[DFT (r2SCAN)] barium yttrium indium telluride Ba2YInTe5 [Cmc2_1]: rigidity modulus = 17 GPa, tensile modulus = 42 GPa
[hybrid DFT (HSE06)] Dy-Ni-Bi compound DyNiBi [F-43m] (remark: 4f levels left out): calculated band gap = 0.31 eV
[DFT (r2SCAN)] gadolinium iron germanide GdFe2Ge2 [I4/mmm]: ΔE_f = -0.45 eV atom⁻¹
[r2SCAN+rVV10] ZrNbMo [P4/nmm]: volume = 18.6 A^3/atom
[r2SCAN+rVV10] barium arsenide Ba4As3 [I-43d]: volume = 34.8 A^3/atom
[DFT (r2SCAN)] chalcopyrite CuGaTe2 [I-42d]: r2SCAN electron-phonon coupling constant λ at a doping of 0.1 holes per atom = 0.19, ω_log (r2SCAN, 0.1 holes/atom) = 10.1 meV, r2SCAN superconducting transition temperature from anisotropic theory with 0.1 holes per atom = 0.0 K, r2SCAN superconducting transition temperature at a doping of 0.1 holes per atom = 0.0 K
[r2SCAN+rVV10] ε-InSe [P-6m2]: rigidity modulus = 15 GPa, tensile modulus = 39 GPa
[r2SCAN+rVV10] CeBi2O4Se [P4/mmm]: calculated band gap = 0.71 eV
[DFT (r2SCAN)] strontium titanium oxide SrTi4O9 [Pmmn], (100) face: surface energy γ = 0.87 J m⁻²
[r2SCAN+rVV10] bismuth scandium telluride BiSc3Te2 [Cmcm]: ΔE_f = -1.21 eV atom⁻¹
[vdW-DF-cx] zirconium antimonide ZrSb [Cmcm]: ΔE_f = -0.77 eV atom⁻¹
[r2SCAN+U] La2MgZrO6 [P21/c]: volume = 13.3 A^3/atom
[an independent-particle absorption spectrum (r2SCAN, shifted to HSE06's gap)] Cd8Te7S [P-42m]: threshold energy hν for an absorption coefficient of 1 per micron = 1.54 eV, long-wavelength birefringence in the independent-particle approximation = 0.001, polarization-dependent absorption edge shift = 0.01 eV, static refractive index in the independent-particle approximation = 2.64, ε_∞ (IPA) = 6.98, theoretical maximum solar cell efficiency for a film 100 nm thick = 18.6 %
[r2SCAN+rVV10] silver tin selenide Ag4Sn3Se8 [R-3m]: K_0 = 61 GPa
[r2SCAN+U] CaMnSiO4 [Pnma]: thermal-conductivity-weighted median phonon mean free path Λ_50 at 300 K (Boltzmann transport, r2SCAN with Hubbard U) = 33.7 nm, four-phonon contribution to the total scattering rate of heat-carrying phonons at 300 K (BTE, r2SCAN+U) = 5.7 %
[r2SCAN+DMFT at 600 K with a fixed double counting] Ni6Rh7 [R-3m]: resistivity change with the assumed scattering rate scaled by 0.1 = 47 %
[DFT (r2SCAN)] holmium manganese silicide Ho2MnSi2 [C2/m]: bandwidth of hyperbolic dispersion = 0.00 eV, chroma √(a*² + b*²) = 3, L* = 74.3, redness (a*) = 1, b* = 2, flat-surface absorptance averaged over the solar spectrum = 50 %
[DFT (r2SCAN)] TiP-type zirconium monophosphide(10-10) surface: vacuum work function = 4.05 eV
[DFT (r2SCAN)] manganese cobalt boride Mn2CoB2 [Cmmm]: rigidity modulus = 163 GPa, tensile modulus = 391 GPa
[DFT (r2SCAN)] SrZrSe3 [Pnma]: volume = 26.2 A^3/atom
[Meep, on r2SCAN+D4] Sb4Se2S [R-3m]: wire-grid polarizer extinction ratio at 193 nm = 8.1 dB, pass-axis transmittance of the wire grid at 193 nm = 23 %
[r2SCAN+U] MgCoSiO4 olivine: maximum on-site magnetic moment = 2.62 Bohr magnetons, net magnetization = 0.00 T, ferromagnetic stabilization energy relative to the lowest competing magnetic order = -11 meV per magnetic atom
[hybrid DFT (HSE06)] Al2O3 [Pna21]: ΔE_f = -3.13 eV atom⁻¹ [expt.: formation enthalpy = -1666.5 kJ/mol (κ, 298 K)]
[DFT (r2SCAN)] lanthanum iridium oxide La6IrO12 [R-3]: ΔE_f = -3.15 eV atom⁻¹
[r2SCAN+rVV10] Ba5Sb2O2 [Ima2]: volume = 34.6 A^3/atom
[Boltzmann equation in r2SCAN, with Ca's mass set to 24.3] calcium ruthenium oxide CaRuO4 [P2/c], temperature: 300, grain: 50, mass of: Ca, mass: 24.3: mean fractional linewidth ⟨Γ/ω⟩ at T = 300 K from the phonon BTE (r2SCAN, one element assigned a different mass) = 2.41 %, share of κ_lat due to interband phonon tunnelling at 300 K (r2SCAN, Boltzmann equation, mass substitution on one element) = 8.69 %, relative weight of four-phonon processes in the scattering of heat-conducting phonons at 300 K after changing the mass of one atomic species (r2SCAN Boltzmann transport) = 5.1 %, Λ_50 at 300 K (phonon BTE, r2SCAN, mass of one element changed) = 13.0 nm
[Boltzmann equation in r2SCAN] yttrium bismuth oxide YBiO3 [R3c]: relative coherence contribution to the lattice thermal conductivity at 300 K (BTE, r2SCAN) = 11.39 %, lattice thermal conductivity anisotropy ratio κ_max/κ_min at 300 K (BTE, r2SCAN) = 1.03, worst-direction phonon thermal conductivity k_ph at 300 K (Boltzmann transport, r2SCAN) = 3.30 W/mK, mean relative phonon linewidth at 300 K (BTE, r2SCAN) = 4.08 %, mean phonon thermal conductivity at 300 K calculated with the r2SCAN functional = 3.34 W/mK
[r2SCAN+rVV10] AgMgInTe3 [Cm]: lattice thermal conductivity κ_a at 300 K from r2SCAN BTE calculations = 1.56 W/mK, lattice contribution to the thermal conductivity along b at 300 K (Boltzmann transport, r2SCAN meta-GGA) = 1.88 W/mK, lattice contribution to the c-axis thermal conductivity at 300 K from Boltzmann transport theory at the r2SCAN level = 1.61 W/mK, phonon mean free path at 50% cumulative lattice thermal conductivity at 300 K (BTE, r2SCAN) = 50.0 nm, r2SCAN-BTE orientationally averaged lattice thermal conductivity at 300 K in the isotopically pure limit = 1.69 W/mK, four-phonon contribution to the total scattering rate of heat-carrying phonons at 300 K (BTE, r2SCAN) = 32.2 %
[r2SCAN+rVV10] yttrium carbide Y4C5 [Pbam], (100) face: vacuum work function = 3.46 eV
[DFT-PBEsol] Ti2Si2O7 [C2/m]: K_0 = 174 GPa
[DFT (r2SCAN)] lithium cadmium oxide Li2Cd2O3 [C2/m]: ΔE_f = -1.51 eV atom⁻¹
[DFT (r2SCAN)] purple plague (AuAl2), (100) face: vacuum work function = 4.53 eV